{"compound": "rhombohedral Al2LiNaO4", "space_group": "R-3m, No. 166", "system": "2 + 2 superlattice", "method": "r2SCAN meta-GGA", "enthalpy of formation [eV/atom]": -2.94}
{"compound": "rhombohedral SnHgPb2Se4", "space_group": "R-3m, No. 166", "method": "DFT (PBEsol)", "enthalpy of formation [eV/atom]": -0.39}
{"compound": "tetragonal Ca2Ba2Sb2O", "space_group": "I4/mmm, No. 139", "method": "DFT (PBEsol)", "enthalpy of formation [eV/atom]": -1.70}
{"compound": "SrPtZn2Si", "space_group": "I4mm", "method": "r2SCAN meta-GGA", "enthalpy of formation [eV/atom]": -0.61}
{"compound": "trigonal PdO2", "space_group": "P-3m1, No. 164", "method": "RPA@r²SCAN", "enthalpy of formation [eV/atom]": -0.37}
{"compound": "orthorhombic RhPt3Mo4", "space_group": "Cmm2, No. 35", "method": "DFT (PBEsol)", "enthalpy of formation [eV/atom]": -0.35}
{"compound": "KCN", "space_group": "Pmmn", "method": "r²SCAN+D3(BJ)-ATM", "enthalpy of formation [eV/atom]": -0.42, "expt.": "KCN (Fm-3m): formation enthalpy = -113.1 kJ/mol"}
{"compound": "orthorhombic ZnTi2Ge3", "space_group": "Amm2, No. 38", "method": "r²SCAN+SOC", "enthalpy of formation [eV/atom]": -0.40}
{"compound": "orthorhombic Ga3AlSr4O10", "space_group": "Fmm2, No. 42", "method": "r2SCAN meta-GGA", "enthalpy of formation [eV/atom]": -2.70}
{"compound": "trigonal Zn6SeTe5", "space_group": "P3m1, No. 156", "method": "PET-OMat-S (machine-learned potential)", "enthalpy of formation [eV/atom]": -0.50}
{"compound": "trigonal ZnHg5Se2Te4", "space_group": "P3m1, No. 156", "method": "MACE-MPA-0 (machine-learned potential)", "enthalpy of formation [eV/atom]": -0.24}
{"compound": "BeAl2SiAs4", "space_group": "I-42m", "method": "PET-OMat-S (machine-learned potential)", "enthalpy of formation [eV/atom]": -0.32}